wurtzite GaN with 41.7% Sc on the cation sublattice, Ga₂₈Sc₂₀N₄₈ SQS (one configuration), (0001) film strained biaxially by -1%, homogeneous +P to -P or reverse switching through the layered hexagonal structure by r²SCAN+rVV10 (remark: this method missed its lab check; real films switch at far lower fields) → ideal coercive field from the steepest point of the switching energy profile, forward 25.0 MV/cm, intrinsic coercive field from the maximum slope of the switching path, backward 24.9 MV/cm
wurtzite GaN with B on 8.33% of the cation sites, (0001) film at -2% biaxial strain, one quasi-random Ga44B4N48 cell, uniform polarization reversal through the layered hexagonal structure by DFT (LDA) (remark: the same calculation in r2SCAN+rVV10 missed its lab check; real films switch at far lower fields) → ideal coercive field from the steepest point of the switching energy profile, forward 52.8 MV/cm, intrinsic coercive field from the maximum slope of the switching path, backward 52.9 MV/cm
O-deficient orthorhombic Pca2_1 Hf₀.₅Zr₀.₅O₂ with uncompensated vacancies on 1.56% of the O sites, mechanically free, single SQS configuration Hf₁₆Zr₁₆O₆₃, uniform polarization flip, spacer layers turn polar and polar layers turn into spacers by r²SCAN+rVV10 (remark: this method missed its lab check; real films switch at far lower fields) → ideal coercive field from the steepest point of the switching energy profile, forward 14.6 MV/cm, intrinsic coercive field from the maximum slope of the switching path, backward 12.4 MV/cm
wurtzite AlN with 33.3% Sc on the cation sublattice, Al₃₂Sc₁₆N₄₈ SQS (one configuration), (0001) film strained biaxially by +1%, homogeneous +P to -P or reverse switching through the layered hexagonal structure by DFT (LDA) (remark: the same calculation in r2SCAN+rVV10 missed its lab check; real films switch at far lower fields) → ideal coercive field from the steepest point of the switching energy profile, forward 13.9 MV/cm, intrinsic coercive field from the maximum slope of the switching path, backward 13.9 MV/cm